Within r²SCAN+rVV10, AuSn (10-10) (P6_3/mmc)/Nb3B2 (111) (P4/mbm) is found to have a W_sep of 3.14 J/m^2, a minimum distance across the interface d_min of 2.36 angstrom and a contact potential difference Φ(film) − Φ(substrate) of 0.187 eV.
Within r²SCAN+rVV10, P63mc AlN(10-10) on Pmn21 Cu3AsS4(110) is found to have a W_sep of 0.959 J/m^2, a minimum distance across the interface d_min of 1.96 angstrom and a dipole potential step across the interface of -0.340 eV.
Within r²SCAN+rVV10 with HSE06 band edges, P-3m1 Nd2O2S(01-11) on I-42d MgGeP2(110) (remark: 4f levels left out) is found to have a valence band offset ΔEv (positive if lower in the substrate) of -1.43 eV and a conduction band offset ΔEc (positive if lower in the substrate) of 0.374 eV.
Within r²SCAN+rVV10, the Cu (111)–ML GaSe interface is found to have a work of separation without relaxation of 0.658 J/m^2, a vertical distance between the monolayer and the surface of 2.51 angstrom, a WF of the contact of 4.96 eV and a sheet-induced vacuum level shift of -0.937 eV.
Within r²SCAN+rVV10 with HSE06 band edges, Sc4C3 (110) (I-43d)/SiC (110) (F-43m) is found to have a valence band offset ΔEv (positive if lower in the substrate) of 1.28 eV and a conduction band offset ΔEc (positive if lower in the substrate) of 0.0204 eV.
the Al/AlGaAs2 (110) interface was studied in r²SCAN with HSE06 band edges (remark: this method failed a lab check: a barrier's change between two contacts on one III–V crystal; this method failed a lab check: a barrier's change between two nitrides or other such compounds on Si or Ge), where its φBn equals 0.951 eV and its φBp equals 0.788 eV.
Fm-3m Rh(100) on R-3m NaYS2(10-14), fit 3 was studied in r²SCAN+rVV10, where its minimum distance across the interface d_min equals 2.37 angstrom and its dipole potential step across the interface equals 1.98 eV.
Within r²SCAN+rVV10, CoAl (110) (Pm-3m)/Fe (110) (Im-3m) is found to have a W_sep of 5.64 J/m^2, a minimum distance across the interface d_min of 2.44 angstrom and a contact potential difference Φ(film) − Φ(substrate) of -0.0311 eV.
a WSeS/MoTeSe heterobilayer was studied in r²SCAN+rVV10, where its interlayer binding energy equals 17.5 meV/Å^2, its vertical distance between the layers equals 3.44 angstrom and its interlayer dipole step equals -0.0142 eV.
ZrSiS (001) (P4/nmm)/InSe (0001) (R3m) was studied in r²SCAN+rVV10 with HSE06 band edges (remark: this method failed a lab check: a barrier's change between two metals on one substrate), where its φBn equals 0.227 eV and its φBp equals 0.897 eV.
NaErS2 (10-14) (R-3m)/Si (100) (Fd-3m), lattice match 4 was studied in r²SCAN+rVV10 with HSE06 band edges (remark: 4f levels left out), where its valence band offset ΔEv (positive if lower in the substrate) equals -2.16 eV and its conduction band offset ΔEc (positive if lower in the substrate) equals -0.136 eV.
the Ti (11-20)–ML HfSe2 interface was studied in r²SCAN+rVV10 (remark: the sheet didn't stay whole), where its work of separation without relaxation equals 2.71 J/m^2, its vertical distance between the monolayer and the surface equals 1.71 angstrom, its WF of the contact equals 3.25 eV and its sheet-induced vacuum level shift equals 1.55 eV.
Ni(001) on BaSO4(001) (baryte structure) was studied in r²SCAN+rVV10, where its interface distance d_int equals 2.10 angstrom.
Within r²SCAN+rVV10, Ag (111) (Fm-3m)/Sr3P2O8 (0001) (R-3m) (remark: this method failed a lab check: work of separation) is found to have a W_sep of 0.466 J/m^2.
SrNb2O6 (010) (P2_1/c)/AlAs (110) (F-43m) was studied in r²SCAN+rVV10, where its W_sep equals 0.838 J/m^2, its minimum distance across the interface d_min equals 1.80 angstrom and its dipole potential step across the interface equals -0.678 eV.
AlSb (110) (F-43m)/BiAlO3 (11-20) (R3c) was studied in r²SCAN+rVV10 with HSE06 band edges, where its valence band offset ΔEv (positive if lower in the substrate) equals 2.45 eV and its conduction band offset ΔEc (positive if lower in the substrate) equals 0.327 eV.